compound  system  functional  remark  result
bare silicon (001) surface with a 2×1 reconstruction  band of the P-H stretch of PH2 bonded to Si (2 modes per cell) at the reacting site after the step PH3(g) → PH2* + H* (at the two atoms of one dimer (bare Si and bare C)), cell covering 2.4 square nanometres  r2SCAN+rVV10  the product may have lower forms  average length of the bonds undergoing the stretching vibration 1.423 Å; bond-parallel Cartesian force constant k∥ between the two bonded atoms 19.5 eV/Å²
α-cristobalite SiO2(101) surface with 4.9 single silanol groups per nm²  band of the antisymmetric Hf-O stretch of O bonded to two Hf (mixed with the motion of the slab's own bonds; one mode per cell) at the reacting site after the step Hf-O-H* + HfCl4 → Hf-O-HfCl3* + HCl (earlier: HfCl4 binds at O-H and loses Cl as HCl, then H2O replaces the grafted group's Cl with OH, releasing HCl (three times)), cell covering 1.6 square nanometres  r2SCAN+rVV10  the product may have lower forms  average length of the bonds undergoing the stretching vibration 1.955 Å; bond-parallel Cartesian force constant k∥ between the two bonded atoms 17.5 eV/Å²
amorphous Si3N4 at surface coverages of 4.3 nm⁻² for NH2 and 4.3 nm⁻² for NH  band of the N-H stretch of hydrogen-bonded NH bonded to two Si (2 modes per cell), cell covering 1.2 square nanometres  rev-vdW-DF2  one small patch, and a learned potential made the glass  average length of the bonds undergoing the stretching vibration 1.027 Å